Within DFT-r2SCAN, Fe2Co3 [I4/mmm] is found to have a net spin moment of 2.27 Bohr magnetons per atom.

Within r2SCAN+rVV10, Ba$_{4}$Te$_{3}$ [No. 221] is found to have a net spin moment of 0.00 Bohr magnetons per atom.

Within DFT-r2SCAN, CoSb$_{2}$Sc$_{6}$ [No. 189] is found to have a net spin moment of 0.37 Bohr magnetons per atom.

Within DFT-r2SCAN, GaMo$_{4}$Ta [No. 65] is found to have a net spin moment of 0.00 Bohr magnetons per atom.

FeNiP [Pnma] was studied in DFT-r2SCAN, where its net spin moment equals 0.00 Bohr magnetons per atom.

Li2Hf6Os5Cu2Sb6 [C2] was studied in DFT-r2SCAN, where its net spin moment equals 0.00 Bohr magnetons per atom.

C$_{3}$NScTa$_{2}$Ti [No. 129] was studied in DFT-r2SCAN, where its net spin moment equals 0.00 Bohr magnetons per atom.

AgHg$_{2}$Pt$_{2}$ [No. 139] was studied in DFT-PBEsol, where its net spin moment equals 0.00 Bohr magnetons per atom.